Calculated properties

* Zr3Si3N8 (R3, rhombohedral), neutral v_N (next to 1 Si), 28-atom cell: GGA-PBEsol net magnetic moment of the simulation cell (spin only) 1 μB, highest spin moment of any atom 0.217 μB
* InGaCdO4 (R3m, rhombohedral), neutral v_In, 28-atom cell: LAK net magnetic moment of the simulation cell (spin only) 3 μB, highest spin moment of any atom 0.471 μB
* InGa3Al2N6 (Pm, monoclinic), neutral v_N (site 4 of 6), 24-atom cell: HSE (remark: doubtful) net magnetic moment of the simulation cell (spin only) 0.249 μB, highest spin moment of any atom 0.047 μB
* TiSi2O6 (C2, monoclinic), F_O (site 3 of 3), 1 in 24: GGA-PBE net magnetic moment of the simulation cell (spin only) 1 μB
* chalcopyrite silver aluminum ditelluride, Ge_Al, 1 in 10: r²SCAN net magnetic moment of the simulation cell (spin only) 0.992 μB, highest spin moment of any atom 0.113 μB
* Hg2Zn3S2Se3 (Cm), neutral Hg vacancy (next to 1 S and 3 Se), 30-atom cell: revPBE (remark: doubtful) net magnetic moment of the simulation cell (spin only) 0.000 μB
* ScYN2 (P3m1, trigonal), Cd_Sc (site 2 of 3), 1 in 9: GGA-PBEsol (remark: doubtful) net magnetic moment of the simulation cell (spin only) 0.261 μB, highest spin moment of any atom 0.009 μB
* SbTiNbO6 (P-1, triclinic), N_O (site 4 of 6), 4.17% N: LAK net magnetic moment of the simulation cell (spin only) 1 μB, highest spin moment of any atom 0.589 μB
* CoNiAl (P3m1, trigonal), neutral v_Al, 27-atom cell: GGA-PBEsol (remark: doubtful) net magnetic moment of the simulation cell (spin only) 11.19 μB
* aluminium nitride (AlN), neutral v_N in a sheet, 32-atom cell: GGA-PBE net magnetic moment of the simulation cell (spin only) 1 μB, highest spin moment of any atom 0.018 μB
* xenotime-type lanthanum(III) phosphate, Cl_O, 1 in 24: GGA-PBE net magnetic moment of the simulation cell (spin only) 1 μB, highest spin moment of any atom 0.121 μB
* ZB gallium monoarsenide, neutral v_Ga, 54-atom cell: PBE+D3(BJ) (remark: doubtful: the moment doesn't fit the electron count, so bands are partly filled on this k-mesh) net magnetic moment of the simulation cell (spin only) 1.293 μB, highest spin moment of any atom 0.091 μB
* Sr2TiNbO6 (P4/mmm, tetragonal), Co_Ti, 1 in 4: HSEsol net magnetic moment of the simulation cell (spin only) 1.445 μB, highest spin moment of any atom 2.566 μB
* La3YO6 (P3m1, trigonal), As_O (site 4 of 6), 1 in 18: DFT-LDA net magnetic moment of the simulation cell (spin only) 1 μB, highest spin moment of any atom 0.598 μB
* CoCuAl (F-43m, cubic), Pd_Cu, 1 in 8: GGA-PBEsol net magnetic moment of the simulation cell (spin only) 6.162 μB, highest spin moment of any atom 0.963 μB
* willemite-II trisilicon tetranitride, Se_N, 1 in 16: HSE (remark: doubtful) net magnetic moment of the simulation cell (spin only) 0.000 μB, highest spin moment of any atom 0.000 μB
* HfZrS4 (P-3m1, trigonal), Nb_Zr, 1 in 9: DFT-LDA (remark: doubtful) net magnetic moment of the simulation cell (spin only) 0.030 μB, highest spin moment of any atom 0.008 μB
* NiCu2 (Fm-3m, cubic), Mn_Ni, 1 in 8: GGA-PBEsol (remark: doubtful: the moment doesn't fit the electron count, so bands are partly filled on this k-mesh) net magnetic moment of the simulation cell (spin only) 3.836 μB, highest spin moment of any atom 3.576 μB
* In2Ga4PAs5 (Pm, monoclinic), Ti_In (next to 2 As and 2 P), 1 in 4: GGA-PBE net magnetic moment of the simulation cell (spin only) 0.925 μB, highest spin moment of any atom 0.686 μB
* vacancy-ordered double perovskite caesium hafnium chloride, Se_Cl, 1 in 24: vdW-DF-cx net magnetic moment of the simulation cell (spin only) 1 μB, highest spin moment of any atom 0.836 μB
* Pt3ZnO6 (Cmmm, orthorhombic), Co_Pt (6-fold site), 1 in 12: GGA-PBE (remark: doubtful) net magnetic moment of the simulation cell (spin only) 0.468 μB, highest spin moment of any atom 0.061 μB
* PbSrTi2O6 (P4mm, tetragonal), Bi_Sr, 1 in 4: PBEsol+U (remark: doubtful: the moment doesn't fit the electron count, so bands are partly filled on this k-mesh) net magnetic moment of the simulation cell (spin only) 0.778 μB, highest spin moment of any atom 0.199 μB
* alpha-quartz GeO2 (P3221), neutral Ge vacancy, 27-atom cell: GGA-PBEsol net magnetic moment of the simulation cell (spin only) 4 μB
* α-trilithium hexahydroaluminate, Hg_Al (site 2 of 2), 1 in 4: mBJ net magnetic moment of the simulation cell (spin only) 1 μB, highest spin moment of any atom 0.104 μB